gaseous MoCl(NCMe)2, name: bis(acetonitrile)chloromolybdenum
functional: ωB97X-D3(BJ)
q_Hirshfeld(Mo): 0.62 e
q_Hirshfeld(Cl): -0.24 e
Hirshfeld charge on each acetonitrile ligand: -0.19 e
Hirshfeld Nα − Nβ for the Mo atom: 0.89
Hirshfeld Nα − Nβ for the Cl atom: 0.05
Hirshfeld spin population on each acetonitrile ligand: 0.03